Calculated properties

monoclinic LaTaO4 (P21/c) / r2SCAN, of the electrons alone, at long wavelengths / Δn 0.051 / refractive index 2.174
Y2Te2O7 (No. 13) / r2SCAN, of the electrons alone, at long wavelengths / Δn 0.140 / refractive index 2.050
Sc2HfO5 (P-1) / r2SCAN, of the electrons alone, at long wavelengths / Δn 0.035 / refractive index 2.103
GdGaO3 (Pnma) / HSE06, of the electrons alone, at long wavelengths / Δn 0.028 / refractive index 2.042
scandium gallium oxide (ScGaO3) (No. 185) / r2SCAN, of the electrons alone, at long wavelengths / Δn 0.016 / refractive index 2.041
lanthanum indium oxide (La3InO6) (No. 14) / r2SCAN, of the electrons alone, at long wavelengths / Δn 0.070 / refractive index 2.096
bismuth aluminum oxide (BiAlO3) (No. 54) / r2SCAN, of the electrons alone, at long wavelengths / Δn 0.101 / refractive index 2.091
yttrium zinc gallium oxide (Y2ZnGa2O7) (No. 58) / r2SCAN, of the electrons alone, at long wavelengths / Δn 0.006 / refractive index 1.971